First-principles data

DFT (r2SCAN) run on Cd4Hg2STe5 (space group P3m1) finished: unit-cell edge length a = 4.570 Å, cell length c = 22.34 Å, ρ_calc = 6.252 g/cm3, average distance from each atom to its closest neighbor = 2.766 Å
DFT-LDA run on Ga2AlN3 (space group I-4m2), -1.5% biaxial strain in the (110) plane finished: total energy per atom referenced to zero strain = 4.527 meV/atom, average in-plane stress (σ_xx + σ_yy)/2 (tensile > 0) = -4.304 GPa
AM05 run on Mg3BN3 (space group P4/mmm), started as Pmmm finished: energy relative to the P4/mmm phase = 0.00 meV/atom
HSE12s run on LuInW2O8 (space group P-3m1), on the lattice of ScInW2O8 finished: computed minimum vertical band gap = 4.933 eV
DFT (r2SCAN) run on TaAu5 (space group C2/m), +3% biaxial strain in the (001) plane finished: maximum distance from Ta to its first-shell neighbors = 2.968 Å, (001) out-of-plane strain = -4.105 %
DFT (PBEsol) run on PVO4 (space group I41/amd) finished: ΔH_f = -2.2 eV atom⁻¹
DFT (PBEsol) run on Ti3NbW2Al2 (space group I4mm) finished: N(E) within ~0.4 eV of E_F = 0.613 states/eV per atom, polycrystalline shear modulus in the Voigt-Reuss-Hill approximation = 69.83 GPa, aggregate Young's modulus Y (VRH) = 183.2 GPa, highest Gamma-point phonon wavenumber of the calculated cell = 342.0 cm-1, mixing enthalpy with respect to P4/mmm Ti2WAl and P4/mmm Nb2WAl = -16.79 meV/atom, VRH Poisson's ratio = 0.312
rVV10 run on Sn2CrMoS8 (space group P3m1) (remark: not the ground state) finished: N(E) within ~0.4 eV of E_F = 0.270 states/eV per atom, electron spin polarization in an energy window around E_F = 32.23 %, largest single-site spin moment (m_max) = 2.285 μB